Relaxed structures from a DFT study of these cases:
- an O vacancy with added H near the interface of Al-doped HfO2/SiO2 on Si(001)
- an O vacancy near the interface of Al-doped HfO2/SiO2 on Si(001)

They can include metastable forms and reference structures, such as a clean host or a free molecule. Learned potentials proposed many of the starting structures, and made any amorphous part.

A periodic cell (Al4H5Hf30O129Si122, charge -1), relaxed in r2SCAN:
290
Lattice="10.8885 0 0 0 10.8885 0 1.0586 -0.7859 38.2747" pbc="T T T"
O 8.342 8.004 0.001
O 3.011 2.788 0.153
Si 9.426 9.184 0.281
Si 1.99 1.545 0.412
Si 9.992 4.238 0.48
Si 1.26 6.499 0.531
Si 6.482 0.752 0.554
Si 7.273 6.905 0.552
Si 4.835 9.919 0.648
Si 4.14 3.838 0.665
Si 0.268 2.605 1.689
Si 0.14 8.134 1.741
Si 8.352 10.773 1.69
Si 2.917 5.427 1.841
Si 8.443 5.358 1.846
Si 5.724 8.117 1.836
Si 3.03 10.848 1.802
Si 5.682 2.574 1.854
Si 9.756 1.265 3.041
Si 7.062 3.982 3.147
Si 1.591 9.468 3.071
Si 1.585 3.982 3.157
Si 4.315 6.775 3.158
Si 9.755 6.766 3.205
Si 7.1 9.432 3.213
Si 4.307 1.296 3.266
Si 0.242 -0.058 4.451
Si 5.71 -0.08 4.549
Si 8.444 2.637 4.481
Si 0.249 5.375 4.512
Si 5.694 5.38 4.488
Si 2.948 8.135 4.495
Si 2.948 2.677 4.568
Si 8.422 8.094 4.59
Si 1.583 1.295 5.881
Si 7.077 1.305 5.871
Si 4.343 4.042 5.876
Si 9.774 4.018 5.873
Si 1.618 6.746 5.86
Si 7.037 6.728 5.904
Si 4.319 9.466 5.893
Si 9.804 9.479 5.874
Si 8.437 -0.048 7.223
Si 0.248 2.673 7.248
Si 5.709 2.674 7.224
Si 2.995 5.41 7.223
Si 0.263 8.107 7.227
Si 2.967 -0.047 7.251
Si 8.421 5.378 7.254
Si 5.682 8.107 7.256
Si 4.352 1.324 8.607
Si 9.779 1.301 8.6
Si 7.057 4.021 8.608
Si 1.642 4.051 8.583
Si 4.328 6.752 8.618
Si 9.791 6.762 8.614
Si 1.601 9.467 8.598
Si 7.067 9.495 8.588
Si 11.129 -0.062 9.961
Si 5.729 -0.028 9.977
Si 2.987 2.692 9.961
Si 8.419 2.65 9.953
Si 0.308 5.415 9.962
Si 5.704 5.395 9.961
Si 2.966 8.128 9.956
Si 8.427 8.154 9.961
Si 9.831 3.999 11.247
Si 1.616 1.301 11.289
Si 4.356 4.042 11.339
Si 7.052 6.795 11.292
Si 4.327 9.494 11.289
Si 7.103 1.315 11.385
Si 1.639 6.802 11.372
Si 9.765 9.511 11.377
Si 8.505 5.421 12.519
Si 2.991 -0.021 12.654
Si 11.125 2.613 12.655
Si 5.733 2.696 12.709
Si 3.036 5.438 12.705
Si 5.654 8.146 12.663
Si 11.154 8.184 12.736
Si 8.44 -0.029 12.823
Si 1.625 4.023 13.908
Si 7.152 4.141 13.916
Si 4.366 1.313 14.043
Si 9.772 6.76 13.989
Si 4.379 6.773 14.143
Si 6.985 9.479 14.091
Si 1.628 9.57 14.094
Si 9.831 1.323 14.225
Si 10.968 5.157 15.225
Si 6.34 5.923 15.196
Si 7.97 7.668 15.172
Si 2.846 2.584 15.274
Si 8.663 3.058 15.329
Si 5.355 -0.318 15.449
Si 3.125 8.341 15.402
Si 0.677 0.306 15.57
O 1.75 1.503 15.836
O 9.837 4.114 15.773
O 4.253 9.429 15.861
H 3.486 3.278 16.418
O 0.904 5.678 16.516
H 8.307 7.975 16.58
O 7.867 2.685 16.692
O 2.366 7.822 16.748
O 6.34 5.415 16.755
O 5.795 0.327 16.858
O 11.329 -0.26 17.078
Si 1.26 6.905 17.499
O 10.79 7.71 17.805
O 9.664 1.419 18.009
O 4.119 5.551 18.036
Si 8.287 2.212 18.189
Si 5.702 5.769 18.186
Si 6.024 0.192 18.471
Si 10.627 0.215 18.488
O 5.873 7.301 18.616
O 7.077 1.373 18.799
O 6.757 9.678 18.753
O 1.817 6.332 18.894
O 9.74 9.831 18.941
O 8.39 7.641 18.952
Si 9.885 8.231 19.041
O 8.502 3.434 19.219
O 6.288 4.802 19.325
Si 3.143 5.507 19.32
O 4.713 0.387 19.369
Si 6.938 8.223 19.395
O 2.886 3.951 19.588
O 0.677 0.67 19.715
Si 7.49 4.207 20.208
H 0.807 3.078 20.351
O 10.512 7.81 20.457
O 3.75 6.145 20.68
O 8.411 5.402 20.823
Si 2.167 3.227 20.855
O 9.377 0.983 21.023
O 6.753 8.177 20.996
O 6.651 0.273 21.315
Hf 4.63 0.696 21.343
O 3.151 2.037 21.317
Si 11.09 0.912 21.362
O 6.813 3.331 21.406
Si 8.131 0.456 21.854
O 11.329 10.216 21.926
O 2.082 4.337 22.109
O 1.896 7.83 22.228
O 3.769 10.087 22.199
Si 9.031 5.679 22.271
Hf 10.84 8.419 22.272
Hf 3.019 6.284 22.489
Al 7.511 8.445 22.497
O 8.626 9.861 22.526
O 10.584 5.426 22.555
O 8.871 7.28 22.712
O 7.935 1.311 23.269
O 5.102 1.599 23.282
O 8.103 4.763 23.277
Hf 6.695 2.956 23.351
Al 0.835 4.36 23.482
O 4.183 7.509 23.546
Hf 2.835 9.272 23.66
O 6.833 8.84 24.086
O 1.88 5.684 24.238
O 5.059 3.84 24.326
O 0.774 8.675 24.292
O 2.593 0.311 24.647
O 1.953 3.125 24.553
O 10.352 3.712 24.583
Hf 8.372 -0.358 24.657
O 10.161 0.435 24.675
Hf 3.752 2.131 24.737
Hf 8.716 4.969 25.234
Hf 11.164 1.96 25.289
O 6.877 6.089 25.306
Hf 5.495 7.808 25.265
O 7.443 3.33 25.359
O 3.898 9.175 25.45
O 10.126 6.233 25.806
O 7.454 0.75 25.898
O 4.25 6.191 25.972
Hf 10.935 8.11 26.044
O 9.159 9.187 26.005
Hf 5.662 4.649 26.144
Hf 2.423 5.172 26.069
O 4.384 1.212 26.441
O 3.785 3.685 26.607
Hf 2.912 -0.287 26.683
O 1.556 1.436 26.771
O 1.485 6.759 26.992
O 10.03 2.155 27.079
O 6.278 8.437 27.055
O 1.356 9.282 27.143
Hf 8.014 2.162 27.155
O 0.917 4.25 27.158
O 8.61 4.553 27.343
O 6.193 3.162 27.588
O 6.059 5.774 27.92
O 9.914 7.608 27.9
Hf 10.331 5.593 27.983
Hf 8.594 9.184 28.004
O 3.78 8.996 28.223
O 7.876 0.277 28.333
Hf 4.353 2.305 28.294
Hf 0.9 2.545 28.415
O 3.006 0.69 28.584
Hf 5.554 7.604 28.738
Hf 1.982 7.906 28.65
O 3.555 6.532 29.017
O 10.119 9.944 29.028
O 2.706 3.316 29.091
Hf 7.035 4.617 29.202
O 7.909 2.741 29.423
O 7.567 8.178 29.369
O 5.347 0.856 29.481
O 10.747 4 29.46
O 11.606 6.499 29.597
O 5.153 3.807 29.832
O 8.851 5.682 29.773
Hf 3.789 10.263 29.904
Hf 7.338 0.99 30.064
O 1.806 9.408 30.119
O 11.661 1.463 30.247
Hf 3.531 4.934 30.205
O 6.394 6.241 30.471
O 4.991 8.618 30.487
Hf 10.887 -0.462 30.701
Al 8.028 7.021 30.745
Hf 10.866 5.267 31.012
O 8.859 0.138 31.134
O 1.909 4.771 31.449
O 3.758 -0.127 31.801
O 6.507 0.237 31.822
O 3.989 6.064 31.809
Al 1.181 2.152 31.86
O 9.431 6.564 32.03
O 7.439 8.191 32.011
O 10.052 9.119 32.215
Hf 5.381 7.559 32.25
O 10.831 3.402 32.352
O 11.787 7.02 32.528
O 11.432 0.616 32.6
O 2.712 2.427 32.634
Si 5.097 -0.056 32.66
Hf 7.938 9.967 32.733
Si 10.343 7.654 32.881
O 7.246 3.401 33.129
Hf 2.504 5.967 33.237
O 6.234 6.007 33.224
O 3.476 7.946 33.344
O 5.605 9.415 33.257
O 5.066 1.322 33.487
O 4.658 3.87 33.541
O 9.127 1.365 33.592
Si 3.9 2.435 33.707
Si 6.158 4.509 33.745
Si 10.664 0.888 34.006
Si 10.921 3.662 34.016
Si 8.264 2.672 34.19
O 1.028 4.864 34.215
O 10.081 7.931 34.484
O 11.379 2.2 34.639
O 9.387 3.801 34.558
O 3.423 -0.484 34.68
O 7.583 -0.521 34.673
Si 3.183 8.807 34.699
O 10.654 -0.402 34.958
O 3.444 5.816 34.999
O 1.607 8.558 34.995
O 3.474 2.072 35.247
O 6.603 4.538 35.291
O 7.45 2.009 35.408
Si 10.995 8.954 35.413
Si 7.049 0.48 35.827
Si 3.852 0.596 35.843
O 4.047 8.182 35.913
O 5.442 0.418 36.149
Si 3.903 6.607 36.306
Si 6.384 4.93 36.815
O 5.307 6.12 36.937
O 10.842 8.87 37.014
O 2.905 0.231 37.126
O 7.831 0.205 37.224
H 10.397 2.9 37.539
O 7.764 5.424 37.469
O 2.817 6.511 37.489
H 5.601 8.809 37.511
O 5.88 3.613 37.581
O 1.278 4.566 38.271

A periodic cell (Al4H5Hf30O129Si122, charge +1), relaxed in r2SCAN:
290
Lattice="10.8885 0 0 0 10.8885 0 1.0586 -0.7859 38.2747" pbc="T T T"
O 2.99 2.774 0.128
Si 9.401 9.168 0.293
Si 1.961 1.534 0.384
Si 6.457 0.743 0.549
Si 9.957 4.217 0.465
Si 1.216 6.476 0.53
Si 7.251 6.897 0.532
Si 4.816 9.904 0.633
Si 4.104 3.829 0.664
Si 0.229 2.575 1.671
Si 8.311 10.746 1.696
Si 8.401 5.331 1.83
Si 2.868 5.399 1.845
Si 0.096 8.099 1.752
Si 5.688 8.09 1.822
Si 2.987 10.815 1.77
Si 5.64 2.551 1.852
Si 9.72 1.233 3.036
Si 7.023 3.95 3.143
Si 1.555 9.433 3.063
Si 1.537 3.942 3.156
Si 4.276 6.744 3.152
Si 9.705 6.723 3.209
Si 7.054 9.396 3.215
Si 4.257 1.257 3.252
Si 0.193 10.782 4.445
Si 8.393 2.59 4.48
Si 0.191 5.323 4.518
Si 5.64 5.333 4.485
Si 2.897 8.089 4.495
Si 5.649 10.761 4.548
Si 2.891 2.623 4.565
Si 8.364 8.043 4.595
Si 1.525 1.236 5.883
Si 7.02 1.252 5.872
Si 4.287 3.986 5.874
Si 9.716 3.961 5.883
Si 1.562 6.693 5.864
Si 6.977 6.67 5.911
Si 4.261 9.412 5.901
Si 9.754 9.426 5.871
Si 8.374 -0.118 7.224
Si 5.643 2.61 7.23
Si 2.929 5.34 7.228
Si 11.084 8.044 7.234
Si 2.895 -0.114 7.261
Si 11.069 2.599 7.255
Si 8.349 5.307 7.265
Si 5.612 8.036 7.264
Si 9.706 1.228 8.612
Si 4.282 1.253 8.611
Si 6.983 3.948 8.629
Si 1.575 3.97 8.588
Si 4.258 6.673 8.633
Si 9.717 6.693 8.618
Si 1.531 9.395 8.617
Si 7.007 9.414 8.589
Si 5.659 -0.117 9.965
Si 11.043 -0.146 9.98
Si 2.916 2.612 9.977
Si 8.335 2.561 9.974
Si 5.624 5.312 9.992
Si 11.112 5.329 9.953
Si 2.885 8.035 9.974
Si 8.337 8.057 9.985
Si 1.541 1.213 11.299
Si 9.741 3.93 11.252
Si 6.966 6.698 11.348
Si 4.28 9.391 11.283
Si 7.005 1.21 11.397
Si 4.277 3.955 11.376
Si 1.545 6.69 11.377
Si 9.67 9.415 11.394
Si 2.939 -0.138 12.624
Si 11.042 2.551 12.641
Si 8.411 5.306 12.581
Si 5.646 2.584 12.741
Si 2.937 5.345 12.741
Si 5.556 8.049 12.725
Si 11.041 8.049 12.733
Si 8.309 -0.156 12.843
Si 1.529 3.932 13.952
Si 7.058 4.007 13.986
Si 1.587 9.406 14.012
Si 4.264 1.192 14.059
Si 9.718 1.245 14.148
Si 9.663 6.661 14.055
Si 4.25 6.683 14.21
Si 6.874 9.357 14.194
Si 0.578 0.163 15.319
Si 2.715 2.431 15.283
Si 10.877 5.065 15.28
Si 6.168 5.753 15.263
Si 7.829 7.504 15.276
Si 8.605 2.93 15.387
Si 2.979 8.238 15.52
Si 5.209 10.47 15.515
O 1.617 1.326 15.815
O 9.755 4.009 15.822
O 4.096 9.348 15.987
H 3.33 3.073 16.473
O 0.759 5.563 16.634
H 8.185 7.795 16.688
O 11.131 10.286 16.726
O 7.947 2.506 16.831
O 5.992 5.111 16.782
O 5.633 0.308 16.922
O 2.199 7.714 16.896
Si 1.113 6.759 17.642
O 9.992 1.377 18.056
O 10.636 7.457 18.135
Si 10.611 -0.115 18.161
Si 8.482 1.92 18.236
Si 5.508 5.283 18.287
O 3.934 4.895 18.363
Si 6.079 0.042 18.452
O 9.446 9.734 18.56
O 7.523 0.719 18.684
O 6.178 9.34 18.691
O 5.668 6.797 18.785
O 1.733 6.073 19.012
Si 9.626 8.242 19.134
O 8.134 7.617 19.227
O 0.883 -0.157 19.315
O 6.197 4.247 19.311
Si 2.753 4.919 19.413
O 8.47 2.988 19.462
Si 6.553 7.972 19.455
O 5.141 0.748 19.578
O 2.188 3.426 19.802
Si 7.389 3.835 20.305
O 10.279 8.348 20.602
O 8.145 5.187 20.798
Si 0.621 0.239 20.87
O 9.873 0.541 20.91
O 6.165 8.037 21.018
O 3.268 5.082 21.072
H 1.313 1.5 21.157
Si 2.531 3.459 21.406
O 7.205 -0.364 21.525
Hf 5.192 1.015 21.513
O 6.745 3.003 21.576
Si 8.676 0.22 21.909
O 3.663 2.486 22.028
O 1.742 7.617 22.019
O 1.052 10.085 22.032
O 3.991 -0.343 22.098
Si 8.729 5.883 22.119
O 10.387 5.915 22.194
O 8.439 7.473 22.321
Al 7.136 8.748 22.267
O 1.316 3.774 22.376
Hf 10.675 8.209 22.507
Hf 3.089 6.523 22.631
O 9.239 9.9 22.939
O 8.454 1.43 22.975
O 8.183 4.961 23.348
Al 11.352 4.96 23.339
O 4.097 7.971 23.394
Hf 2.801 9.693 23.427
O 5.674 1.455 23.519
Hf 7.108 2.908 23.685
O 6.65 9.011 23.918
O 1.903 5.829 24.072
O 1.011 8.907 24.241
O 5.282 3.804 24.407
O 2.68 0.562 24.52
O 10.697 1.143 24.546
Hf 3.979 2.146 24.485
O 10.056 7.109 24.46
Hf 9.079 0.179 24.678
O 10.467 4.329 24.732
O 2.397 3.42 24.951
Hf 5.475 8.164 25.198
Hf 8.749 5.724 25.337
O 6.896 6.47 25.325
O 3.911 9.484 25.366
O 7.813 1.475 25.457
Hf 11.439 2.641 25.529
O 7.616 3.912 25.457
O 4.271 6.365 25.654
Hf 11.026 8.244 25.883
Hf 2.553 5.228 26.027
O 9.507 9.649 26.043
Hf 5.744 4.89 26.121
O 4.38 1.524 26.363
Hf 2.945 -0.087 26.628
O 1.594 1.511 26.827
O 1.304 6.765 26.92
O 3.968 4.199 27.015
O 6.412 8.66 27.041
Hf 8.217 2.643 27.08
O 1.035 4.249 27.128
O 9.541 7.183 27.053
O 1.476 9.366 27.077
O 10.179 2.336 27.207
O 8.843 4.706 27.322
O 6.301 3.347 27.552
O 6.194 5.945 27.901
Hf 8.529 9.21 27.852
O 7.994 0.273 28.129
Hf 10.552 5.593 28.081
O 3.874 9.106 28.149
Hf 4.465 2.495 28.276
O 3.087 0.841 28.557
Hf 1.069 2.513 28.562
Hf 2.045 8.049 28.586
Hf 5.636 7.75 28.716
O 3.582 6.651 28.938
O 10.151 9.45 29.021
O 2.788 3.359 29.21
Hf 7.077 4.741 29.232
O 5.465 0.936 29.34
O 8.004 2.831 29.323
O 7.642 8.207 29.325
O 10.928 4.079 29.5
O 11.552 6.693 29.542
Hf 3.882 -0.516 29.83
O 5.244 3.923 29.824
O 8.943 5.743 29.799
Hf 7.444 1.03 29.876
O 1.905 9.476 30.042
O 11.658 1.377 30.234
Hf 3.611 5.074 30.175
O 5.074 8.728 30.441
O 6.455 6.324 30.473
Hf 10.855 -0.573 30.652
Al 8.103 7.095 30.756
O 8.93 0.132 30.947
Hf 10.935 5.357 31.091
O 1.982 4.951 31.393
O 3.838 0.022 31.7
O 6.599 0.422 31.714
O 4.045 6.213 31.754
Al 1.18 2.082 31.862
O 7.491 8.274 31.986
O 9.458 6.605 32.075
O 10.056 9.159 32.22
O 10.888 3.43 32.253
Hf 5.445 7.664 32.252
O 0.924 7.107 32.499
Si 5.179 0.118 32.557
O 11.417 0.562 32.571
O 2.703 2.471 32.583
Hf 7.935 10.08 32.703
Si 10.363 7.707 32.919
O 7.223 3.476 33.105
O 5.702 9.585 33.136
Hf 2.569 6.07 33.22
O 6.234 6.094 33.231
O 5.108 1.464 33.413
O 3.553 8.041 33.35
O 9.119 1.396 33.49
O 4.612 3.986 33.465
Si 3.895 2.523 33.661
Si 6.135 4.581 33.734
Si 10.947 3.696 33.931
Si 10.645 0.895 33.971
Si 8.264 2.72 34.128
O 1.036 4.922 34.083
O 9.41 3.84 34.445
O 11.389 2.226 34.535
O 10.105 7.973 34.506
O 7.606 -0.455 34.636
O 3.488 -0.415 34.633
Si 3.201 8.89 34.71
O 1.611 8.664 34.942
O 10.617 -0.351 34.971
O 3.421 5.894 34.991
O 3.486 2.138 35.193
O 6.533 4.553 35.282
O 7.517 2.052 35.379
Si 11.005 9.01 35.44
Si 7.076 0.534 35.819
Si 3.87 0.668 35.818
O 4.009 8.236 35.941
O 5.465 0.509 36.096
Si 3.871 6.655 36.331
Si 6.342 4.945 36.82
O 5.279 6.152 36.927
O 10.864 8.887 37.029
O 2.903 0.265 37.067
O 7.827 0.223 37.214
O 7.737 5.427 37.438
H 10.366 2.88 37.519
O 2.775 6.51 37.49
H 5.612 8.809 37.486
O 5.833 3.63 37.577
O 1.243 4.545 38.244
O 9.377 7.21 38.24

A periodic cell (Al4H5Hf30O129Si122, charge -1), relaxed in r2SCAN:
290
Lattice="10.8885 0 0 0 10.8885 0 1.0586 -0.7859 38.2747" pbc="T T T"
O 3.004 2.801 0.165
Si 9.423 9.19 0.286
Si 1.985 1.552 0.387
Si 6.482 0.764 0.538
Si 9.98 4.234 0.457
Si 1.244 6.5 0.51
Si 7.271 6.914 0.543
Si 4.841 9.923 0.623
Si 4.135 3.855 0.656
Si 0.251 2.594 1.668
Si 0.122 8.118 1.738
Si 8.332 10.764 1.691
Si 5.667 2.57 1.842
Si 8.431 5.348 1.828
Si 2.895 5.426 1.832
Si 5.712 8.115 1.823
Si 3.018 10.833 1.766
Si 9.744 1.25 3.027
Si 1.584 9.448 3.049
Si 1.566 3.965 3.141
Si 7.052 3.965 3.132
Si 4.301 6.764 3.143
Si 4.287 1.276 3.243
Si 9.739 6.742 3.198
Si 7.081 9.417 3.211
Si 0.224 -0.09 4.427
Si 2.92 2.644 4.547
Si 8.421 2.607 4.468
Si 0.222 5.342 4.504
Si 5.67 5.351 4.466
Si 2.925 8.108 4.483
Si 5.679 10.782 4.538
Si 8.394 8.06 4.58
Si 1.593 6.71 5.848
Si 1.557 1.253 5.861
Si 7.052 1.269 5.858
Si 4.32 4.002 5.854
Si 9.748 3.978 5.864
Si 7.008 6.684 5.891
Si 4.29 9.43 5.884
Si 9.787 9.443 5.851
Si 2.926 -0.096 7.238
Si 8.41 -0.102 7.2
Si 0.213 2.615 7.229
Si 5.675 2.628 7.209
Si 8.38 5.323 7.242
Si 2.964 5.357 7.202
Si 0.228 8.063 7.212
Si 5.643 8.051 7.239
Si 9.743 1.242 8.585
Si 4.316 1.267 8.585
Si 1.612 3.984 8.555
Si 7.016 3.963 8.606
Si 4.291 6.689 8.607
Si 9.75 6.709 8.59
Si 1.565 9.412 8.594
Si 7.043 9.427 8.557
Si 5.697 -0.107 9.928
Si 2.95 2.627 9.944
Si 8.371 2.572 9.941
Si 11.153 5.345 9.911
Si 2.923 8.053 9.946
Si 11.077 -0.129 9.954
Si 5.654 5.328 9.962
Si 8.369 8.072 9.951
Si 9.787 3.945 11.202
Si 1.581 1.228 11.269
Si 4.308 3.968 11.343
Si 1.581 6.705 11.339
Si 6.997 6.715 11.313
Si 4.326 9.403 11.252
Si 7.043 1.214 11.359
Si 9.701 9.428 11.359
Si 8.452 5.318 12.517
Si 2.989 -0.122 12.587
Si 11.083 2.575 12.6
Si 5.682 2.588 12.691
Si 2.971 5.363 12.703
Si 5.595 8.06 12.702
Si 11.073 8.061 12.689
Si 8.34 -0.151 12.812
Si 1.562 3.959 13.918
Si 7.108 4.008 13.907
Si 4.313 1.206 14.028
Si 9.685 6.671 13.998
Si 1.637 9.409 13.956
Si 9.754 1.264 14.092
Si 4.29 6.686 14.177
Si 6.909 9.365 14.182
Si 0.634 0.191 15.228
Si 2.769 2.467 15.237
Si 10.892 5.087 15.235
Si 6.208 5.721 15.206
Si 7.856 7.491 15.241
Si 8.628 2.933 15.343
Si 3.01 8.235 15.485
Si 5.241 10.484 15.506
O 1.663 1.354 15.734
O 9.775 4.02 15.764
O 4.12 9.356 15.931
H 3.373 3.103 16.432
O 0.737 5.622 16.576
H 8.246 7.76 16.647
O 11.198 10.317 16.631
O 6.057 4.977 16.664
O 7.959 2.496 16.768
O 2.231 7.719 16.847
O 5.632 0.307 16.916
Si 1.178 6.745 17.636
Si 10.61 -0.09 18.038
O 9.998 1.394 17.96
Si 8.479 1.923 18.194
O 3.978 4.997 18.206
Si 5.569 5.23 18.176
O 10.729 7.495 18.167
O 9.429 9.737 18.349
Si 6.094 0.004 18.451
O 5.902 6.753 18.536
O 7.527 0.722 18.638
O 6.29 9.297 18.58
O 1.778 6.041 18.952
Si 9.663 8.309 19.048
O 6.204 4.171 19.209
O 0.813 -0.236 19.257
O 8.243 7.627 19.261
O 8.486 2.979 19.411
Si 6.619 7.924 19.366
Si 2.992 5.103 19.48
O 5.131 0.622 19.583
O 2.514 3.591 19.873
Si 7.36 3.784 20.265
O 10.36 8.709 20.523
O 8.112 5.148 20.724
Si 11.083 10.254 20.704
O 9.763 0.348 20.847
O 3.68 5.753 20.783
O 6.14 7.947 20.884
H 1.159 2.013 21.31
Si 2.251 2.995 21.364
O 6.737 2.95 21.523
O 7.144 10.391 21.524
Hf 5.058 0.865 21.558
Si 8.593 0.106 21.927
O 3.578 2.291 22.034
O 1.528 7.466 22.004
O 1.047 10.044 22.013
Si 8.659 5.796 22.09
O 3.944 10.337 22.113
O 10.314 5.831 22.219
O 8.425 7.413 22.172
Al 7.041 8.616 22.201
O 1.764 4.275 22.272
Hf 2.943 6.35 22.533
Hf 10.6 8.061 22.712
O 8.426 1.341 22.949
O 9.211 9.805 22.939
O 8.079 4.857 23.274
Al 11.389 4.923 23.332
O 3.933 7.797 23.382
O 5.633 1.358 23.483
Hf 2.749 9.535 23.498
Hf 7.072 2.827 23.64
O 6.54 8.808 23.833
O 1.734 5.882 24.224
O 0.891 8.798 24.252
O 5.291 3.69 24.417
O 9.82 7.125 24.431
O 2.686 0.449 24.544
O 10.712 1.073 24.537
Hf 3.947 2.064 24.532
O 10.409 4.12 24.527
Hf 9.117 0.076 24.689
O 2.351 3.338 24.886
Hf 5.43 8.013 25.203
Hf 8.796 5.477 25.319
O 7.65 3.721 25.434
O 6.934 6.345 25.373
O 3.837 9.334 25.379
O 7.795 1.289 25.476
Hf 11.411 2.58 25.544
O 4.287 6.25 25.634
Hf 2.519 5.19 26.03
Hf 10.933 7.943 25.955
O 9.47 9.555 26.037
Hf 5.765 4.813 26.125
O 4.349 1.436 26.395
Hf 2.89 -0.189 26.664
O 1.526 1.416 26.846
O 3.954 4.106 26.983
O 1.45 6.717 27.012
O 6.302 8.602 27.002
Hf 8.147 2.449 27.114
O 1.036 4.166 27.09
O 1.412 9.287 27.077
O 10.12 2.366 27.195
O 8.642 4.745 27.408
O 6.288 3.287 27.56
O 9.708 7.541 27.61
O 6.095 5.927 27.911
Hf 8.642 9.277 27.926
Hf 10.436 5.62 28.002
O 7.977 0.43 28.131
O 3.82 9.168 28.17
Hf 4.437 2.488 28.287
O 3.037 0.873 28.597
Hf 1.066 2.53 28.553
Hf 2.015 8.038 28.606
Hf 5.621 7.76 28.708
O 3.602 6.69 28.98
O 10.157 9.793 29.079
O 2.768 3.393 29.224
Hf 7.103 4.757 29.188
O 7.612 8.303 29.341
O 5.438 0.937 29.389
O 7.964 2.853 29.415
O 10.897 4.063 29.481
O 11.581 6.711 29.582
O 5.231 3.939 29.817
O 8.9 5.762 29.836
Hf 3.841 -0.486 29.86
Hf 7.42 1.063 29.934
O 1.872 9.517 30.097
Hf 3.612 5.088 30.171
O 11.687 1.458 30.304
O 6.432 6.382 30.457
O 5.034 8.753 30.459
Hf 10.918 -0.462 30.729
Al 8.079 7.137 30.738
Hf 10.915 5.398 30.989
O 8.91 0.206 31.055
O 1.965 4.964 31.416
O 3.815 0.038 31.751
O 6.57 0.421 31.758
O 4.048 6.194 31.79
Al 1.203 2.179 31.903
O 7.489 8.307 31.99
O 9.475 6.666 32.06
Hf 5.438 7.677 32.218
O 10.894 3.479 32.329
O 10.064 9.222 32.271
Si 5.162 0.103 32.592
O 11.463 0.649 32.645
O 2.729 2.523 32.645
O 0.945 7.172 32.55
Hf 7.95 10.099 32.698
Si 10.371 7.749 32.921
O 7.267 3.496 33.132
Hf 2.542 6.085 33.208
O 6.273 6.114 33.217
O 5.681 9.571 33.176
O 3.542 8.053 33.355
O 5.111 1.441 33.478
O 4.674 3.982 33.51
O 9.154 1.446 33.572
Si 3.932 2.542 33.7
Si 6.178 4.612 33.728
Si 10.681 0.962 34.033
Si 10.959 3.754 33.987
Si 8.295 2.763 34.175
O 1.058 4.967 34.177
O 9.422 3.892 34.525
O 10.117 8.013 34.525
O 11.4 2.291 34.632
O 3.497 -0.401 34.664
O 7.614 -0.423 34.654
Si 3.22 8.899 34.709
O 10.661 -0.302 35.023
O 3.461 5.899 34.984
O 1.639 8.686 35.001
O 3.516 2.163 35.243
O 6.582 4.613 35.286
O 7.513 2.097 35.418
Si 11.024 9.045 35.441
Si 7.09 0.567 35.819
Si 3.896 0.683 35.827
O 4.045 8.25 35.943
O 5.483 0.519 36.152
Si 3.898 6.667 36.308
Si 6.36 4.97 36.814
O 5.29 6.165 36.961
O 10.872 8.915 37.043
O 2.927 0.282 37.088
O 7.857 0.253 37.221
H 10.384 2.897 37.517
O 7.75 5.438 37.467
O 2.798 6.534 37.48
H 5.63 8.815 37.482
O 5.855 3.644 37.569
O 1.269 4.56 38.249
O 9.4 7.225 38.262
